First-principles data

crystal & functional & remark & forward energy barrier measured from the nearest reactant-side minimum along the reaction path [eV] & reverse barrier from the local minimum just after the transition state [eV] \\
\hline
reaction BBB* → B2* + B* on NiSi2(111) & non-spin-polarized r2SCAN+rVV10//rev-vdW-DF2 in VASP & the same calculation in rev-vdW-DF2 missed its lab check; these minima needn't be the lowest & 0.758 & 0.452 \\
MoO2(CH3)Cl(a) → MoO2Cl(a) + CH3(a) on the molybdenum (110) surface & non-spin-polarized r2SCAN+rVV10//rev-vdW-DF2 in VASP & the same calculation in rev-vdW-DF2 missed its lab check; these minima needn't be the lowest & 0.285 & 0.018 \\